First-principles data

Rb5CuSbAs (space group R3m) was studied in rev-vdW-DF2, where its lowest optical phonon at the zone centre (negative if imaginary) equals 36.66 cm⁻¹.
Within optB88-vdW, orthorhombic MgRuGa (space group Pmmm) ((100) in-plane biaxial strain of +0.8%) is found to have a density of states within about 0.2 eV of the Fermi level of 0.607 states/eV per atom, a mean Fermi velocity of 4.435 10⁵ m/s, an energy relative to the unstrained cell of 0.963 meV/atom and a mean in-plane stress, positive in tension of 1.050 GPa.
Within HSE06, cubic TiMo₂ (space group Fd3̄m) is found to have a calculated band gap of 0.00 eV.
Within PET-OMAD-S+D3(BJ) (machine-learned potential), rhombohedral Li₂SnI₆ (space group R3̄) is found to have a lowest optical phonon at the zone centre (negative if imaginary) of 55.85 cm⁻¹.
rhombohedral PtRh (space group R3̄m) was studied in optB88-vdW, where its volume equals 14.9 Å³/atom.
Within PBEsol, Al4NP2As (space group Pmm2) (remark: without LO-TO splitting) is found to have a top optical phonon of 514 cm-1.
Within MACE-MPA-0 (machine-learned potential), NaMg2AlS4 (space group I-42m) is found to have a volume of 23.0 Å³/atom.
orthorhombic In₂Ga₂NP₂As (space group Pmm2) was studied in OFR2, where its volume equals 20.5 Å³/atom.